Simulation summary

CsScS2 [R3m], (11-20) surface, 9.6 Å film | DFT-LDA | ionization energy 3.96 eV
(110) Cu2PdY3 surface [P4/mmm], d_slab = 7.3 Å | HISS | calculated band gap 0.00 eV